{"compound": "InAlS2", "space_group": "I4/mcm", "method": "DFT (PBEsol)", "average DOS within approximately ±0.2 eV of the Fermi level [states/eV per atom]": 0.057, "Hill-averaged shear modulus GH [GPa]": 26.88, "modulus of elasticity (Hill average) [GPa]": 66.00, "elastic constant C11 [GPa]": 74.27, "elastic constant C12 [GPa]": 24.50, "elastic constant C13 [GPa]": 11.66}
{"compound": "D019 Ti3Sn", "space_group": "P63/mmc", "system": "(10-10) surface, 5.1 Å film", "method": "DFT (r2SCAN)", "average DOS within approximately ±0.2 eV of the Fermi level [states/eV per atom]": 1.749}
{"compound": "tetragonal Co1 Ge3 Ti4", "space_group": "I4/mcm, no. 140", "system": "(101) surface, 8.8 Å thin film", "method": "DFT (PBEsol)", "average DOS within approximately ±0.2 eV of the Fermi level [states/eV per atom]": 1.033}
{"compound": "hexagonal Al1 As2 Zr6", "space_group": "P-62m, no. 189", "system": "(10-10) surface, 19.0 Å thin film", "method": "DFT (r2SCAN)", "average DOS within approximately ±0.2 eV of the Fermi level [states/eV per atom]": 0.690}
{"compound": "Mg2 Ni1 Y1", "system": "(001) slab, around 12 Å in thickness, indices relative to the ordered structure's axes", "method": "DFT (r2SCAN)", "average DOS within approximately ±0.2 eV of the Fermi level [states/eV per atom]": 0.544}
{"compound": "Z phase (TaCrN)", "method": "DFT (PBEsol)", "average DOS within approximately ±0.2 eV of the Fermi level [states/eV per atom]": 0.363}
{"compound": "cubic Cu1 Mg2 Ni1", "space_group": "Fm-3m, no. 225", "method": "optPBE-vdW", "average DOS within approximately ±0.2 eV of the Fermi level [states/eV per atom]": 0.429, "mean Fermi speed [10⁵ m/s]": 7.840, "Hill-averaged shear modulus GH [GPa]": 35.07, "modulus of elasticity (Hill average) [GPa]": 91.57, "elastic constant C11 [GPa]": 98.16, "elastic constant C12 [GPa]": 68.53}
{"compound": "δ-Pd₂Al₃", "system": "(11-20) surface, 6.3 Å thin film", "method": "DFT (PBEsol)", "remark": "doubtful: the k-mesh, or the interpolation on it, may be too coarse", "average DOS within approximately ±0.2 eV of the Fermi level [states/eV per atom]": 0.474}
{"compound": "hexagonal nickel carbide (Ni₃C)", "space_group": "P6₃22, no. 182", "system": "(11-20) surface, 11.3 Å thin film", "method": "hybrid DFT (HSE06)", "average DOS within approximately ±0.2 eV of the Fermi level [states/eV per atom]": 0.380}
{"compound": "PtAg5", "space_group": "P-62m", "method": "r2SCAN+SOC", "average DOS within approximately ±0.2 eV of the Fermi level [states/eV per atom]": 0.283}
{"compound": "rhombohedral Pt3 Te2", "space_group": "R32, no. 155", "system": "(0001) surface, 10.6 Å thin film", "method": "DFT (PBEsol)", "average DOS within approximately ±0.2 eV of the Fermi level [states/eV per atom]": 0.514}
{"compound": "tetragonal Ca1 Pd5 Sc4", "space_group": "P4/mmm, no. 123", "system": "(110) surface, 9.4 Å thin film", "method": "HSE12s", "average DOS within approximately ±0.2 eV of the Fermi level [states/eV per atom]": 0.535}